First-principles data

With optB88-vdW//rev-vdW-DF2, we obtain for the CH₃CH(CH₃)O* → CH₃C(CH₃)O* + H* step on the Al-terminated γ-TiAl(110) slab (remark: not checked against measurements) a reaction energy (each species adsorbed separately) of 0.09 eV.
Calculations on Al₁₂Mo (Im3̄) (crystal structure from r2SCAN) with HSE06 yield a ballistic conductance per area (across the (001) plane) of 0.315 ×10¹⁵ S/m², a ballistic conductance per area (across the (110) plane) of 0.330 ×10¹⁵ S/m² and a ballistic conductance per area (across the (111) plane) of 0.325 ×10¹⁵ S/m².
With GGA-PBEsol, we obtain for a random distribution of Ti on the Si sublattice of Si₂Ti (Cmcm) (defect-to-lattice-site ratio 12.1:100, corresponding to 18% of the silicon positions) (remark: a cell changed shape, which a film might not allow) a density of 4.28 g/cm³ and a volume change from the perfect crystal with as many sites (uncertain by 0.5 points or more) of 3.3 %.
Calculations on a surface Hf atom (bonded to 5 O, and to O of the adsorbate; 2.4 Å below the adsorbate-free surface's top heavy atom) beside intact adsorbed CF3COOH on HfO₂ (amorphous, 6.7 surface OH per nm²) (adsorbed at an areal density of 0.84/nm²) with r2SCAN ΔSCF on r2SCAN+rVV10 geometries (remark: its lab check passed, but had no case like this; one small patch, and a learned potential made the glass; its calibration, in a metal, may not carry over; at best metastable, as a reacted form is lower; a bond of the surface opens; less sure for a transition metal in a compound) yield a core-level Hf 4f7/2 binding energy (from the vacuum level of the adsorbate-free surface, calibrated to one measured line) of 20.81 eV.
With G₀W₀@r2SCAN + r2SCAN+rVV10 relaxation energies, we obtain for Ta at an interstitial site in monoclinic As₂Se₃ (remark: a lower state may be missing; spin-orbit coupling matters here, and is left out; less sure for a partly filled d or f shell; not converged with the cell's size; not checked against measurements) a transition level above valence band (+1/-1) of 1.24 eV.
With RPBE on r2SCAN+rVV10 geometries, we obtain for Al single atom + V_S(top) + V_S(bottom), nearest pair, in free-standing 1T-HfS₂ monolayer (remark: not checked against measurements) a barrier to pass through the sheet from where it lands of 1.05 eV.
With transition-state theory on r2SCAN+rVV10, we obtain for tricarbonyl(2,3-dimethylbutadiene)ruthenium adsorbed on a full inhibitor layer of bis(dimethylamino)dimethylsilane (bound by SiMe2(NMe2)2 + H* → SiC4H12N* + C2H7N; 0.7 per nm²) on methylated a-SiO₂ representing SiOCH, with surface densities of 2.8 nm⁻² for Si-CH₃ and 1.4 nm⁻² for OH (in-plane cell area 1.45 nm², pressure of the gas 10 Pa) (remark: not checked against measurements; one patch of a glass that a learned potential made; the slab may have a lower form; with estimated vibrations) a log10 of the equilibrium fractional coverage by the intact molecule, ignoring reactions (250 °C) of -9.5.
Calculations on the bcc Mo Σ13 (431)[1̄11] symmetric tilt grain boundary containing Ta (substitutional at a Mo site 1.7 Å from the GB plane, one solute per 1.01 nm²) with r²SCAN (remark: this method missed its lab check) yield a segregation energy from a substitutional site in bulk Mo (negative if bound) of 0.21 eV.
With rev-vdW-DF2, we obtain for PH adsorbed on Rh(211) (remark: this method missed its lab check) a formation energy (against PH3(g) and H2(g)) of -2.95 eV.
With harmonic transition-state theory on r2SCAN+rVV10//rev-vdW-DF2, we obtain for the reaction Ni(cyclo[CCHCHCHCH])* → Ni* + cyclo[CCHCHCHCH]* on Ni/Si-terminated NiSi(111) (remark: the same calculation in rev-vdW-DF2 missed its lab check on barriers; the saddle is mainly another motion than the bond's breaking) a log10 of the forward rate constant in s⁻¹ (200 °C) of 1.6, a log10 of the forward rate constant in s⁻¹ (300 °C) of 3.6, a log10 of the forward rate constant in s⁻¹ (400 °C) of 5.0 and a log10 of the backward rate constant in s⁻¹ (300 °C, per site at unit coverages) of 5.4.
Calculations on interstitial Ga in GaInO₄Zn (P2/m) (no cation disorder, net spin moment 1 μB in charge state +2 and 0 μB in charge state +1, charge state +2 being a metastable configuration) with r²SCAN (remark: one charge is never the lowest (negative U); the same atoms are lower as another defect; such values missed their lab check) yield a relaxation energy (charge +2, from the geometry of charge +1) of 0.70 eV, a Huang Rhys factor (charge +2, from the geometry of charge +1) of 15, an effective phonon energy (charge +2, along the +2/+1 configuration coordinate) of 39 meV, an effective phonon energy (charge +1, along the +2/+1 configuration coordinate) of 35 meV and an emission width at 0 K (hole capture at charge +1) of 0.47 eV.
With transition-state theory on rev-vdW-DF2 on r2SCAN+rVV10 geometries, we obtain for an individual Ar atom on a suspended, defect-free hexagonal bilayer SiO₂ membrane (remark: not checked against measurements; rough, by a factor of ten or more; no tunnelling) a log10 of the rate of crossing the barrier through the sheet in s⁻¹ (per opening, from the gas at 1 bar, 25 °C) of -14.0 and a log10 of the rate of crossing the barrier through the sheet in s⁻¹ (per opening, from the gas at 1 bar, 400 °C) of -2.9.
With CCSD(T)//ωB97X-D3(BJ), we obtain for the reaction CF₂Cl₂(g) → CF₂Cl(g) + Cl(g) (remark: not checked against measurements) a bond dissociation energy at 0 K of 3.44 eV.
With r2SCAN+rVV10, we obtain for one Sr atom on free-standing pristine monolayer 1T-SnS2 (where it lands) a Bader charge of Sr of 1.55 e, a Hirshfeld moment of Sr of 0.00 μB, a net spin moment of 0 μB, a shortest Sr-S distance of 2.80 Å and a shortest Sr-Sn distance of 3.22 Å.
With scalar-relativistic r2SCAN, we obtain for a neutral Si atom interacting with a neutral Ge atom in vacuum (for the lowest-energy unrestricted determinant found) an expectation value of S² (0.2 Å apart) of 2.00, an expectation value of S² (0.25 Å apart) of 2.00, an expectation value of S² (0.3 Å apart) of 2.01, an expectation value of S² (0.35 Å apart) of 2.01, an expectation value of S² (0.4 Å apart) of 2.00 and an expectation value of S² (0.45 Å apart) of 0.00.
With HSE06 (relaxed in HSE06), we obtain for F on O's site in amorphous In-Zn oxide (In:Zn = 2:1) (mean over sites) (remark: a learned potential made the glass; not checked against measurements) a reaction energy of filling the O vacancy (negative if favourable) (from ½F2, charge +2 when empty and +1 when filled, Fermi level at the conduction band minimum) of -3.80 eV.
With PBEsol on HSE06 geometries, we obtain for the model's 27 Al atoms bonded to four O in the amorphous Al2O3 in a stack of Al₂O₃/Si(001) (remark: atoms' shifts narrowly missed their lab check; one small model of the interface; the frozen core made Al's shifts 12% off in test molecules) a mean initial-state Al 2p binding-energy shift (relative to the mean line inside the amorphous Al2O3) of -0.12 eV, a lowest initial-state Al 2p binding-energy shift (relative to the mean line inside the amorphous Al2O3) of -0.88 eV and a highest initial-state Al 2p binding-energy shift (relative to the mean line inside the amorphous Al2O3) of 0.83 eV.
Calculations on a (001) superlattice of rock-salt MgO and BeO (1 and 1 cation planes in turn, stress-free, space group P21, pseudocubic axes a ≤ b) with r2SCAN+rVV10 (remark: not checked against measurements; the rock-salt cell is probably only metastable) yield a mean polar displacement of Mg along a of 0.155 Å, a mean polar displacement of Mg along b of 0.000 Å, a mean polar displacement of Mg along c of 0.000 Å and an ionic polarization from formal charges of 57.5 μC/cm².
With r²SCAN, we obtain for an O atom (bonded to 2 In and 1 Ga; 2.50 Å from the defect) at an O vacancy holding one H (charge -1; as H on metal; the missing O was bonded to 4 In; nearest metals In at 2.1 Å, In at 2.3 Å, In at 2.3 Å, In at 2.6 Å and Ga at 3.1 Å) in amorphous indium gallium oxide with an atomic In:Ga ratio of 1:1 (remark: such values missed their lab check; a learned potential made the glass; it may ionize in a larger cell; metals trap two of the electrons, and in HSE06 such forms are almost never as stable as charge +1) a quadrupole coupling C_Q of ¹⁷O of 4.57 MHz and a field-gradient asymmetry η of 0.23.
Calculations on HN(CH₃)₂* dissociation to N(CH₃)₂* + H* at the (111) surface of copper with rev-vdW-DF2 yield a N-H distance in the transition state (breaking bond) of 1.85 Å, a magnitude of the transition state's imaginary frequency (rigid slab) of 433 cm-1, a net Bader charge on the adsorbate in the transition state of -0.35 e and a zero-point correction to the forward barrier of -0.30 eV.
With r2SCAN+rVV10, we obtain for an inhibitor layer of 1,2-ethanedithiol (bound by ethanedithiol → C2H5S2* + ½ H2) on bare (100) face of TiN (A = 1.78 nm² per cell) (remark: this method missed its lab check on layers' densities and losses) a saturation coverage (until sites run out or further molecules gain over 0.9 eV less than the first) of 3.4 molecules per nm².
With r2SCAN+rVV10, we obtain for layered hexagonal (held flat) AlN with Yb on 4.17% of the cation sites (stress-free, one quasi-random Al46Yb2N48 cell) a volume per cation site of 19.90 Å³ and a c/a ratio of 1.260.
Calculations on the B step (close-packed, with a triangular microfacet) on the (111) surface of CoSi2 (fluorite structure, unreconstructed, terrace ending in a whole Si-Co-Si layer, one layer high, from the vicinal (553) surface with terraces 14.1 Å wide, second lowest-energy edge termination in PBEsol at midway chemical potentials, whose least coordinated atom is Si with 4 neighbours, with 1 more Si atom per period than the crystal and its terraces would have, for the Co atom with 6 neighbours within 2.76 Å) with GGA-PBEsol yield an outward displacement from the bulk site (normal to the vicinal surface) of 0.00 Å, a mean change in its bond lengths from the bulk of -0.1 % and a centre of its occupied d states (relative to the Fermi level) of -1.92 eV.
With r2SCAN + Boltzmann transport with a constant mean free path, we obtain for Pd₅SeZn (P4/mmm) (crystal structure from r2SCAN) (remark: this method missed its lab check; a component's sign depends on the scattering that is assumed; the bands' parts of the mean Hall coefficient nearly cancel, so unequal scattering could change even its sign) an ordinary weak-field Hall coefficient at 295 K (negative if electron-like) (field along a) of 6.58 ×10⁻¹⁰ m³/C, an ordinary weak-field Hall coefficient at 295 K (negative if electron-like) (field along c) of -2.54 ×10⁻¹⁰ m³/C and an ordinary weak-field Hall coefficient at 295 K (negative if electron-like) (averaged over directions) of 3.54 ×10⁻¹⁰ m³/C.